DFT results

When an arsenic-for-tin substitution in Hf-Sn compound Hf<sub>2</sub>Sn (space group I4/mcm) (1-in-8 replacement) is calculated with revTPSS, the electronic density of states near the Fermi level (within about 0.4 eV) is 0.443 states/eV per atom.
When the (100) surface of K2NaI3 (space group Immm) (7.2 Å film) is calculated with DFT (PBEsol), the ionisation energy is 5.2 eV.